{"compound": "Au2In2SnSb", "space_group": "P-4m2", "method": "HISS", "volume per atom [Å^3/atom]": 24.5}
{"compound": "stannite ZnAg2SiSe4", "method": "MACE-MPA-0 (machine-learned potential)", "formation energy per atom [eV per atom]": -0.37}
{"compound": "AuAl intermetallic", "space_group": "P6/mmm, hexagonal", "method": "DFT (PBEsol)", "remark": "without LO-TO splitting", "top zone-centre optical mode [cm^-1]": 316}
{"compound": "In4Sn intermetallic", "space_group": "C2/m, monoclinic", "system": "+1.5% isotropic strain within the (001) plane", "method": "HSE06 hybrid DFT", "average DOS within approximately ±0.2 eV of the Fermi level [states/eV per atom]": 0.421, "⟨σ_∥⟩ (tension positive) [GPa]": 1.175}
{"compound": "cesium lutetium selenide CsLuSe2", "space_group": "P63/mmc, hexagonal", "method": "r2SCAN meta-GGA", "ρ [g/cm^3]": 6.203, "average nearest-neighbor distance [Å]": 3.024, "lattice parameter a [Å]": 4.158, "lattice parameter c [Å]": 16.66, "mean distance d_avg of the 3 nearest atoms from the Se site [Å]": 2.842}
{"compound": "AlZr4C2P", "space_group": "P-6m2, hexagonal", "method": "HSE06 hybrid DFT", "volume per atom [Å^3/atom]": 16.4}
{"compound": "silver tin fluoride Ag3SnF7", "space_group": "Cm, monoclinic", "method": "DFT (PBEsol)", "remark": "doubtful", "mean electronic dielectric constant ε_∞": 3.480, "zero-frequency electronic refractive index (directional average)": 1.865}
{"compound": "Sr2Ca2Cd2P2BiSb", "space_group": "Cm, monoclinic", "method": "HSE06 hybrid DFT", "calculated E_g (direct) [eV]": 0.969}
{"compound": "cobalt indium germanide Co2InGe2", "space_group": "P-3m1, trigonal", "method": "r2SCAN meta-GGA", "ρ_0λ along c [10⁻¹⁶ Ω m²]": 42.28}
{"compound": "SnGeSi4", "space_group": "I-4m2", "system": "+2.4% shear strain between [110] and [001]", "method": "GAM", "E_strain [meV atom⁻¹]": 2.745, "shearing stress (τ) [GPa]": 1.592}
{"compound": "cesium lithium zinc fluoride CsLiZnF6", "space_group": "P312, trigonal", "system": "strained +1.5% in shear between [11-20] and [1-100]", "method": "HSE06 hybrid DFT", "E_strain [meV atom⁻¹]": -25.64, "shearing stress (τ) [GPa]": -0.400}
{"compound": "Zn3S2Te", "space_group": "I-4m2, tetragonal", "system": "+3.6% isotropic strain within the (001) plane", "method": "Stillinger-Weber (force field)", "E_strain [meV atom⁻¹]": 22.77, "⟨σ_∥⟩ (tension positive) [GPa]": 4.202}